Simulation summary

1. gaseous Co(iPr-amd)2, name: bis(N,N'-diisopropylacetamidinato)cobalt: ωB97M-V//ωB97X-D3(BJ) (remark: the ion is at best metastable) Co 3d character of the excess-electron orbital in the relaxed anion 84 %, Co 4s character of the excess-electron orbital in the relaxed anion 10 %, RMS radius of the excess-electron orbital in the relaxed anion 1.2 Å
2. single O vacancy near where HfO₂ meets the In-terminated (001) face of InP, 3.3 Å into the amorphous HfO2 from interface 1, the upper cation-terminated (001) face of InP against HfO2, at a site bonded to 4 Hf: DFT-HSE06 (remark: one site in one model; one charge is only metastable; not converged with the cell's size; a lower structure may be missing; this method missed its lab check; includes rebonding) 1D configuration coordinate offset ΔQ, charge states +2/0 32.0 amu^½ Å
3. SiC (P63mc), C on Si's site at the Si core of the Frank partial of vacancy type, 4H polytype, Burgers vector 1/4[0001], line along ⟨11-20⟩, fault plane (0001), lowest core structure found, one defect per 12.3 Å of line: DFT-r2SCAN (remark: not checked against measurements) +2/+1 charge-state transition energy at the dislocation core, referenced to the bulk valence band edge 0.74 eV, +1/0 charge-state transition energy at the dislocation core, referenced to the bulk valence band edge 0.81 eV
4. aqueous conversion of [Mo(C6H6O7)(OH)2(H2O)] (distorted octahedral, triplet, ligand bound by 1 alcohol OH and 2 carboxyl O, protonated at carboxyl O and coordinated alcohol O) to [MoO(C6H6O7)(H2O)2] (octahedral, singlet, ligand bound by 1 alcohol O and 2 carboxyl O, protonated at carboxyl O ×2), balanced by liquid water; ligand, in any protonation state: citrate: r²SCAN-D4/SMD//B3LYP-D4 with no outer waters (remark: not checked against measurements) standard Gibbs energy change at 25 °C 32.1 kJ mol⁻¹
5. the reactant complex of the gas-phase oxidative addition RhCl(PF3) + SiHCl3 → RhH(SiCl3)Cl(PF3), triplet: ωB97X-D3(BJ) entropy difference ΔS vs. free reactants (298 K, 1 bar) -154.1 J/(mol K), rhodium–chlorine interatomic distance for the additional bond joining the reactants 2.73 Å, Mayer bond order of the extra rhodium–chlorine bond connecting the two reactant fragments 0.24, Hirshfeld group charge Q of the atoms originating from the first reactant -0.17 e, net spin population (α − β) on the first reactant moiety 1.87
6. 2H-MoS2 (P63/mmc), C on S's site next to Re on Mo's site, 2H polytype, at the measured lattice, charge -1, Cs symmetry, atom: the defect's C, with 1 Re and 2 Mo as neighbours: DFT-r2SCAN single-atom spring constant k_max along the stiffest direction with all other atoms clamped 16.9 eV/Å², on-site force constant along the intermediate principal axis (all other atoms fixed) 15.1 eV/Å², minimum principal value of the onsite force-constant tensor Φii (all other atoms clamped) 14.0 eV/Å²
7. a regular Zn-O bond near the interface of amorphous Al2O3 on ZnO(11-20), 0.1 Å into the ZnO from interface 1, total charge 0, reaction: Zn-O + H2 → Zn-H + H-O: DFT-r2SCAN (remark: one path at one site in one model; not checked against measurements) barrier height for the reverse reaction 0.40 eV
8. oxygen vacancy (V_O) close to the interface between amorphous ZrO₂ and amorphous Al₂O₃, a-Al₂O₃ side, 5.2 Å from interface 1, site with 3 Al nearest neighbors: DFT-r2SCAN (remark: one site in one model; a metastable level in HSE06; a nearby site is lower; a lower state of another sort isn't counted; a lower structure may be missing; the same calculation in HSE06 missed its lab check) +2/+1 trap level above the valence band edge of amorphous ZrO₂ 1.92 eV